{"compound": "Ti2CuAg3", "space_group": "P-6m2", "system": "-1.5% biaxial strain in the (11-20) plane", "method": "EAM (force field)", "remark": "without LO-TO splitting", "ω_max(Γ) [1/cm]": 318}
{"compound": "TaPt2Ni", "space_group": "I4/mmm", "method": "SevenNet-l3i5 (machine-learned potential)", "remark": "without LO-TO splitting", "ω_max(Γ) [1/cm]": 200}
{"compound": "monoclinic HfMo₂O₈", "space_group": "C2/c", "system": "+3% [100] uniaxial strain, lateral dimensions fixed", "method": "PET-OMat-S (machine-learned potential)", "remark": "without LO-TO splitting", "ω_max(Γ) [1/cm]": 943}
{"compound": "AlAs₃In₃Sb", "space_group": "Pmm2", "method": "r²SCAN", "remark": "without LO-TO splitting", "ω_max(Γ) [1/cm]": 328}
{"compound": "Ti2AgCu", "space_group": "P4mm", "method": "r²SCAN", "remark": "without LO-TO splitting", "ω_max(Γ) [1/cm]": 303}
{"compound": "Sc-Cu-Zn compound Sc₃Cu₂Zn", "space_group": "P4/mmm", "system": "-0.5% uniaxial strain parallel to [110]", "method": "r²SCAN", "remark": "without LO-TO splitting", "ω_max(Γ) [1/cm]": 238}
{"compound": "InScGaY2N5", "space_group": "Cm", "method": "PET-MAD-S 1.6 (machine-learned potential)", "remark": "without LO-TO splitting", "ω_max(Γ) [1/cm]": 638}
{"compound": "InGa₃As₄ (indium gallium arsenide)", "space_group": "Pmm2", "method": "r²SCAN", "remark": "without LO-TO splitting", "ω_max(Γ) [1/cm]": 264}
{"compound": "Ta₂WNbC₂ (tantalum tungsten niobium carbide)", "space_group": "Pm", "method": "PET-OMat-S (machine-learned potential)", "remark": "without LO-TO splitting", "ω_max(Γ) [1/cm]": 664}
{"compound": "cinnabar-type HgO", "system": "+4.5% isotropic strain within the (112̄0) plane", "method": "BLYP+D3(BJ)", "remark": "without LO-TO splitting", "ω_max(Γ) [1/cm]": 568}
{"compound": "Al₂Co₃Ge", "space_group": "P4/mmm", "method": "r²SCAN", "remark": "without LO-TO splitting", "ω_max(Γ) [1/cm]": 384}
{"compound": "Al₂As₅B₂Ga", "space_group": "R3m", "system": "using the InAl₂B₂As₅ cell parameters", "method": "PBEsol", "remark": "without LO-TO splitting", "ω_max(Γ) [1/cm]": 599}
{"compound": "YAgTe2", "space_group": "P-3m1", "method": "r²SCAN", "remark": "without LO-TO splitting", "ω_max(Γ) [1/cm]": 179}
{"compound": "1T-PtSe2", "space_group": "P-3m1", "system": "+2.25% shear strain between [11-20] and [0001]", "method": "rVV10", "remark": "without LO-TO splitting", "ω_max(Γ) [1/cm]": 206}
{"compound": "AgCuGeS₂Te", "space_group": "Cm", "system": "+3% isotropic strain within the (010) plane", "method": "PET-MAD-S 1.6 (machine-learned potential)", "remark": "without LO-TO splitting", "ω_max(Γ) [1/cm]": 340}
{"compound": "Na₂YInO₄ (sodium yttrium indium oxide)", "space_group": "P2/m", "method": "vdW-DF2", "remark": "without LO-TO splitting", "ω_max(Γ) [1/cm]": 489}